DFT results

PBEsol+D3 run on Ga3Al3N2P4 (Pm), Pb-on-Ga substitution (next to 3 N), 1 in every 6 substituted (remark: doubtful: it includes the strain energy of another functional's geometry) finished: substitution energy = 1.99 eV
r²SCAN-L run on NbMoCN (P-6m2), Sb-on-Mo substitution, 1 in every 8 substituted (remark: doubtful: it includes the strain energy of another functional's geometry) finished: substitution energy = 5.18 eV
PET-OMAD-S (machine-learned potential) run on Ca3Ir2Si4 (C2/m), Sr-on-Ca substitution (8-fold site), 1 in every 9 substituted finished: substitution energy = 0.04 eV
DFT (r2SCAN) run on Mn3Pd4Zn (I4/mmm), Ga-on-Zn substitution, 1 in every 4 substituted finished: substitution energy = -0.24 eV